First-principles data

At the rev-vdW-DF2 level, a bilayer of H-WSeTe (Se-W-Te from the bottom) on H-WSeTe (Te-W-Se from the bottom) in AbA BaB stacking (sites lettered from the bottom, anions in capitals) (remark: not checked against measurements) shows an interlayer shear mode (SM) frequency for rigid layers of 14.0 cm^-1 and an out-of-plane rigid-layer mode frequency of 25.8 cm^-1. At the optB86b-vdW level, a homobilayer of antiparallel GaSe-type AlTe in the AbbA CbbC configuration (sites labeled bottom to top, uppercase for anions and lowercase for cations) (remark: not checked against measurements) shows an interlayer shear mode (SM) frequency for rigid layers of 13.9 cm^-1 and an out-of-plane rigid-layer mode frequency of 23.5 cm^-1.